First-principles data

At the DFT-r2SCAN level, F at the fcc Rh Σ5 (210)[001] symmetric tilt GB (best interstitial site found, one segregated atom per 0.81 nm² of boundary plane) (remark: this method missed its lab check) shows a segregation energy from substitutional solution in bulk rhodium (negative when the solute is bound) of -1.38 eV.